Simulation summary

Formula  Symmetry  Case  Theory  Remark  Isotropic ⁶⁹Ga hyperfine coupling a [MHz]  Axial ⁶⁹Ga hyperfine coupling b (A∥ = a + 2b) [MHz]
wurtzite GaN  P6<sub>3</sub>mc  W at the Ga position, charge +2, spin 1/2, about Cs symmetry, nucleus: Ga with 4 N at 1.92 to 2.01 Å, 3.23 Å from the atom with the most spin  HSE06  the isotropic part lacks core polarization  132  6.94
zinc-blende GaP  F-43m  Si at the P position, charge 0, spin 1/2, about Cs symmetry, nucleus: Ga with 1 Si at 2.36 Å and 3 P at 2.36 to 2.38 Å, 2.36 Å from the atom with the most spin  r2SCAN on HSE06 geometries  probably depends on the cell's size; sensitive to the k-mesh; rough, as it's sensitive to the k-mesh; the isotropic part lacks core polarization; in a test radical the isotropic part was over 25% off the all-electron value  -27.2  -0.96
monoclinic Ga<sub>2</sub>O<sub>3</sub>  -  complex of Li at the Ga position and Sn at the Ga position, charge +1, spin 1, on the Ga site with 4 O at a mean 1.84 Å and the Ga site with 6 O at a mean 2.00 Å, about Cs symmetry, nucleus: Ga with 4 O at 1.82 to 1.86 Å, 3.3 Å from the atom with the most spin  PBEsol on HSE06 geometries  the isotropic part lacks core polarization  -19.9  0.58
ZB GaAs  -  complex of C at the As position and the As vacancy, charge +1, spin 1/2, about Cs symmetry, nucleus: Ga with 4 As at 2.45 to 2.48 Å, 4.0 Å from the atom with the most spin, mean of 2 alike  HSE06  this charge is never the stable one; the isotropic part lacks core polarization  61.9  3.67